Simulation summary

RbSi2As2 in C2/m, No. 12
functional: r²SCAN
mean atomic volume: 26 Å³ per atom

BaFeBO4 in P31c, No. 159
functional: r2SCAN+U
mean atomic volume: 13 Å³ per atom